First-principles data

| Compound | System | Theory | Interatomic H-Al distance in the activated complex (bond made by the reaction) [angstrom] | Interatomic Si-F distance in the activated complex (bond made by the reaction) [angstrom] | Silicon-hydrogen distance in the transition-state geometry, for the bond that breaks [angstrom] | Fluorine-aluminum distance in the transition-state geometry, for the bond that breaks [angstrom] | Lower bound on the magnitude of the transition-state imaginary frequency [cm^-1] |
|---|---|---|---|---|---|---|---|
| six-coordinate site of α-AlF3(01-12) | ligand transfer F* + SiHCl(CH3)2 → H* + SiFCl(CH3)2, which hands H to a top Al atom (originally bonded to 6 F), surface unit cell of 1.92 nm² | r²SCAN+rVV10 | 1.67 | 1.98 | 1.71 | 3.23 | 64 |